Computed values

compound	system	method	calculated energy gap [eV]	lab value
zinc-blende SiGe	under biaxial strain of +2.4% in the (110) plane	GFN1-xTB (tight binding)	0.3	Si0.5Ge0.5 (alloy, amorphous): optical gap = 1.45 eV (film, hydrogenated a-Si,Ge:H, about 50 at.% Ge, glow discharge, Tauc plot)
scheelite-type BaMoO4	-	DD-r2SCANH	6.8	optical gap = 4.5 eV (scheelite, powder, ball-milled 5 h at 500 rpm, crystallite size 24 nm, UV-Vis absorption)